DFT results

formula; symmetry; system; theory; remark; result
tetragonal Ca2SbH; P4/nmm, No. 129; -; LDA; doubtful: the gap is so narrow that the bands may be inverted; electron effective mass 0.48 electron masses
CdI2-type hafnium(IV) selenide; -; -0.75% biaxial strain in the (0001) plane; r2SCAN+D3(BJ); -; volume 24.8 Å³ per atom